{"compound": "AlN", "space_group": "Fm-3m", "method": "PBE", "mean electronic dielectric constant ε∞": 5.184, "expt.": "AlN (P63mc): electronic permittivity 4.6"}
{"compound": "Ba2PCl", "space_group": "R-3m", "system": "+1.5% biaxial strain in the (10-10) plane", "method": "PBEsol", "remark": "doubtful", "mean electronic dielectric constant ε∞": 5.769, "orientationally averaged refractive index in the long-wavelength limit": 2.402}
{"compound": "wurtzite ZnTe", "space_group": "P6_3mc", "system": "+2.4% biaxial strain in the (0001) plane", "method": "PBE", "remark": "doubtful", "mean electronic dielectric constant ε∞": 9.005, "expt.": "unstrained ZnTe (zincblende, F-43m): electronic permittivity 7.3"}
{"compound": "Zn3CdTe4", "space_group": "P3m1", "system": "+2.4% biaxial strain in the (0001) plane", "method": "PBEsol", "remark": "doubtful", "mean electronic dielectric constant ε∞": 9.159, "orientationally averaged refractive index in the long-wavelength limit": 3.026}
{"compound": "spinel MgRh2O4", "space_group": "Fd-3m", "method": "PBEsol", "remark": "doubtful", "mean electronic dielectric constant ε∞": 7.231, "orientationally averaged refractive index in the long-wavelength limit": 2.689}
{"compound": "Ag2SO4", "space_group": "Fddd", "system": "on the lattice of Na2SO4", "method": "PBE", "mean electronic dielectric constant ε∞": 3.762, "orientationally averaged refractive index in the long-wavelength limit": 1.940, "expt.": "unstrained Ag2SO4 (Fddd): refractive index 1.758"}
{"compound": "rocksalt BaO", "space_group": "Fm-3m", "method": "PBEsol", "mean electronic dielectric constant ε∞": 4.378, "orientationally averaged refractive index in the long-wavelength limit": 2.092, "linear birefringence (e-ray index minus o-ray index)": 0.000, "expt.": "electronic permittivity 3.9 (from n squared), refractive index 1.98 (at 589.3 nm, 293 K)"}
{"compound": "CaMgAsI", "space_group": "Pmm2", "system": "+3% biaxial strain in the (001) plane, other dimensions held", "method": "PBEsol", "remark": "doubtful", "mean electronic dielectric constant ε∞": 5.434, "orientationally averaged refractive index in the long-wavelength limit": 2.331}
{"compound": "PbLiI3", "space_group": "Pm-3m", "method": "PBE", "remark": "doubtful", "mean electronic dielectric constant ε∞": 5.356, "orientationally averaged refractive index in the long-wavelength limit": 2.314}
{"compound": "AlAgTe2", "space_group": "I-42d", "method": "PBE", "remark": "doubtful", "mean electronic dielectric constant ε∞": 8.854, "orientationally averaged refractive index in the long-wavelength limit": 2.976}
{"compound": "zinc-blende ZnSe", "space_group": "F-43m", "method": "PBEsol", "remark": "doubtful", "mean electronic dielectric constant ε∞": 7.435, "orientationally averaged refractive index in the long-wavelength limit": 2.727, "expt.": "electronic permittivity 5.7, refractive index 2.4 (at 2500 nm)"}
{"compound": "antifluorite Rb2Se", "space_group": "Fm-3m", "method": "PBEsol+D3(BJ)", "mean electronic dielectric constant ε∞": 3.385, "orientationally averaged refractive index in the long-wavelength limit": 1.840, "linear birefringence (e-ray index minus o-ray index)": 0.000}
{"compound": "Cd6S5Se", "space_group": "P3m1", "method": "PBEsol", "remark": "doubtful", "mean electronic dielectric constant ε∞": 6.851, "orientationally averaged refractive index in the long-wavelength limit": 2.618}
{"compound": "Zn2HgCdS4", "space_group": "P3m1", "system": "-3% biaxial strain in the (0001) plane, other dimensions held", "method": "PBE", "remark": "doubtful", "mean electronic dielectric constant ε∞": 7.075, "orientationally averaged refractive index in the long-wavelength limit": 2.660}
{"compound": "GaScSb2", "space_group": "P3m1", "method": "PBEsol", "remark": "doubtful", "mean electronic dielectric constant ε∞": 15.96, "orientationally averaged refractive index in the long-wavelength limit": 3.995}
{"compound": "CaF2", "space_group": "Fm-3m", "system": "+2.4% biaxial strain in the (001) plane, other dimensions held", "method": "PBE", "mean electronic dielectric constant ε∞": 2.267, "expt.": "unstrained CaF2 (Fm-3m): electronic permittivity 2.05"}
{"compound": "AuRb", "space_group": "Pm-3m", "system": "+2.25% biaxial strain in the (001) plane", "method": "PBE", "mean electronic dielectric constant ε∞": 5.114}
{"compound": "ZrO2", "space_group": "Pca2_1", "system": "+3% biaxial strain in the (100) plane", "method": "PBEsol+D3(BJ)", "mean electronic dielectric constant ε∞": 5.596, "orientationally averaged refractive index in the long-wavelength limit": 2.366, "expt.": "unstrained ZrO2 (phase not stated): electronic permittivity 4.8 (from refractive index squared), refractive index 2.19"}
{"compound": "Ga2PAs", "space_group": "P3m1", "method": "PBE", "remark": "doubtful", "mean electronic dielectric constant ε∞": 12.19}
{"compound": "pyrochlore Ti2Lu2O7", "space_group": "Fd-3m", "method": "PBEsol", "mean electronic dielectric constant ε∞": 6.124, "orientationally averaged refractive index in the long-wavelength limit": 2.475, "linear birefringence (e-ray index minus o-ray index)": 0.000}
{"compound": "PtHfS4", "space_group": "P2/m", "system": "-3.6% biaxial strain in the (100) plane, other dimensions held", "method": "PBE+D3(BJ)", "remark": "doubtful", "mean electronic dielectric constant ε∞": 14.78, "orientationally averaged refractive index in the long-wavelength limit": 3.844}
{"compound": "BN", "space_group": "F-43m", "system": "at 4.5 GPa", "method": "PBE", "mean electronic dielectric constant ε∞": 4.594, "expt.": "BN (cubic, F-43m) at ambient pressure: electronic permittivity 4.5 (300 K)"}
{"compound": "wurtzite GaN", "method": "PBE+D3(BJ)", "mean electronic dielectric constant ε∞": 5.758, "orientationally averaged refractive index in the long-wavelength limit": 2.400, "expt.": "electronic permittivity 5.35, refractive index 2.33"}
{"compound": "anti-Ruddlesden-Popper Ca4P2O", "method": "LDA", "remark": "doubtful", "mean electronic dielectric constant ε∞": 8.090, "orientationally averaged refractive index in the long-wavelength limit": 2.844}